First-principles data

Crystal  Symmetry  Functional  Result
La6As3TeS2  C2/m  r2SCAN+rVV10  imaginary part of the interband dielectric function at 0.5 eV 5.6; imaginary part of the interband dielectric function at 0.75 eV 1.7; imaginary part of the interband dielectric function at 1 eV 0.77; imaginary part of the interband dielectric function at 1.25 eV 0.48; imaginary part of the interband dielectric function at 1.5 eV 0.37; imaginary part of the interband dielectric function at 2 eV 1.4
VW4Mo4  Fmmm  r2SCAN meta-GGA  imaginary part of the interband dielectric function at 3 eV 21; imaginary part of the interband dielectric function at 5 eV 26
Ca3Pd2Ag3  P-62m  r2SCAN meta-GGA  imaginary part of the interband dielectric function at 0.5 eV 36; imaginary part of the interband dielectric function at 0.75 eV 22; imaginary part of the interband dielectric function at 1 eV 17; imaginary part of the interband dielectric function at 1.25 eV 14; imaginary part of the interband dielectric function at 1.5 eV 13; imaginary part of the interband dielectric function at 2 eV 12
ZrCuIn  P63mc  r2SCAN meta-GGA  imaginary part of the interband dielectric function at 3 eV 11; imaginary part of the interband dielectric function at 5 eV 12
CeFeSi-type GdTiGe  -  r2SCAN meta-GGA  imaginary part of the interband dielectric function at 3 eV 12; imaginary part of the interband dielectric function at 5 eV 8.7
SrRh2Si2  Fddd  r2SCAN meta-GGA  imaginary part of the interband dielectric function at 3 eV 8.3; imaginary part of the interband dielectric function at 5 eV 5.8
Ba2Pt6SiP  R-3m  r2SCAN meta-GGA  imaginary part of the interband dielectric function at 3 eV 13; imaginary part of the interband dielectric function at 5 eV 5.5
ordered Zr0.5Ti0.5Te2  C2/m  r2SCAN+rVV10  imaginary part of the interband dielectric function at 3 eV 10; imaginary part of the interband dielectric function at 5 eV 7.4
CaCu6Ga6  Immm  r2SCAN meta-GGA  imaginary part of the interband dielectric function at 0.5 eV 71; imaginary part of the interband dielectric function at 0.75 eV 59; imaginary part of the interband dielectric function at 1 eV 53; imaginary part of the interband dielectric function at 1.25 eV 43; imaginary part of the interband dielectric function at 1.5 eV 32; imaginary part of the interband dielectric function at 2 eV 27
MgAg8Sn2  C2/m  r2SCAN meta-GGA  imaginary part of the interband dielectric function at 0.5 eV 119; imaginary part of the interband dielectric function at 0.75 eV 61; imaginary part of the interband dielectric function at 1 eV 48; imaginary part of the interband dielectric function at 1.25 eV 36; imaginary part of the interband dielectric function at 1.5 eV 29; imaginary part of the interband dielectric function at 2 eV 19
Ta6Rh5Pt  Immm  r2SCAN meta-GGA  imaginary part of the interband dielectric function at 0.5 eV 40; imaginary part of the interband dielectric function at 0.75 eV 24; imaginary part of the interband dielectric function at 1 eV 19; imaginary part of the interband dielectric function at 1.25 eV 18; imaginary part of the interband dielectric function at 1.5 eV 17; imaginary part of the interband dielectric function at 2 eV 28
Pd6CuGa  P4/mmm  r2SCAN meta-GGA  imaginary part of the interband dielectric function at 3 eV 9.8; imaginary part of the interband dielectric function at 5 eV 6.4